1. a-SiO2 (4.1 OH/nm²), band of the torsion of CH3 bonded to N (mixed with the skeletal bend at Si bonded to two C, N and O; skeletal bend at Si bonded to four O; 2 modes per cell) at the reacting site after the step O-H* + SiMe3(NMe2) → O-SiMe2(NMe2)* + CH4, 1.5 nm² per periodic cell: r2SCAN+rVV10 (remark: such values missed their lab check in r2SCAN+rVV10; one small patch, and a learned potential made the glass; noisy force constants; the product may have lower forms; less sure, as it couples to atoms that were held) harmonic vibrational frequency (intensity-weighted average) 329 cm-1, harmonic wavenumber after deuteration (H → D) 265 cm-1
2. (42-61) twin grain boundary in WC-structure MoP: r2SCAN meta-GGA (remark: not checked against measurements) separation work with plain, relaxed crystal surfaces as the final state 3.22 J/m2, single-crystal cleavage work parallel to the boundary planes 5.04 J/m2
3. amorphous In-Zn mixed oxide with a molar In-to-Zn ratio of 2:1, O atom (neighbours In at 2.14 Å (which has 4 O), In at 2.16 Å (5 O), In at 2.24 Å (5 O), In at 2.43 Å (6 O); 3.0 Å from the defect) at an O vacancy (charge +1; the missing O was bonded to 3 In; nearest metals In at 1.8 Å, In at 2.3 Å, In at 3.4 Å, In at 3.6 Å and In at 3.7 Å): HSE06 on r2SCAN geometries (remark: a learned potential made the glass; it may ionize in a larger cell; this form is never the stable one in HSE06) s-orbital spin population in the atom's PAW sphere 0.008 electrons, atomic p spin population (PAW sphere) 0.061 electrons
4. InGaZnO4 (amorphous), O atom (bonded to 3 Ga; 3.51 Å from the defect) at interstitial H (charge +1; as a hydroxyl; nearest metals Zn at 2.3 Å, Ga at 2.5 Å, Zn at 2.6 Å, Ga at 2.7 Å and Zn at 3.4 Å): r2SCAN meta-GGA (remark: such values missed their lab check; a learned potential made the glass) ¹⁷O quadrupolar coupling constant C_Q 3.99 MHz, η (EFG) 0.68
5. CH3CH(CH2)CH3* on γ-TiAl(110) with Al termination: rev-vdW-DF2 q_Bader(ads) -0.75 e, work-function difference between the surface with and without the adsorbate, one adsorbate per 1.37 nm² 0.06 eV, largest harmonic frequency of the adsorbed species 2999 cm-1
6. bare TiN(100), tricarbonyl(1,3-cyclohexadiene)ruthenium adsorbed on a full inhibitor layer of acetylacetone (enol) (bound by Hacac → C5H7O2* + ½ H2; 3.4 per nm²), less one molecule per cell,, 1.78 nm² cell: r2SCAN+rVV10 (remark: not checked against measurements; its electronic state is in doubt) molecular adsorption energy, E(surface + molecule) − E(surface) − E(molecule) -0.46 eV
7. RuSi [Pm-3m], slip by [001] on (110): PBEsol on r2SCAN geometries (remark: not checked against measurements) γus (normal relaxation only) 1400 mJ/m²
8. second intermediate in the aqueous cleavage of the Ge-Si bond of GeHF2-SiH3 (a cluster model of SiGe) by F⁻, 3 further explicit waters, etchant at 1 mol/L, associative path; at this point: adduct: ωB97M-V/SMD//B3LYP-D4 WBI(Ge–Si_leaving) 0.90, IAO charge on the central Ge atom 1.15 e, net atomic charge of the leaving Si from IAO population analysis 0.36 e, Wiberg index of the Ge–O bond just formed 0.24